tetragonal Sr₂ScTaO₆ (P4/mmm)
functional: HSE06
computed Eg: 4.57 eV

tetragonal BaSrCu₂S₂F₂ (P4mm), +2.4% shear strain between [110] and [001]
functional: DD-r2SCANH
computed Eg: 3.49 eV

Mg2ZnCu2O5 (Imm2), on the lattice of Mg2ZnCd2O5
functional: r2SCAN
computed Eg: 0.00 eV

tetragonal Nb₂Al₃ (P4/m), on the lattice of Zr2Al3
functional: HISS+SOC
computed Eg: 0.00 eV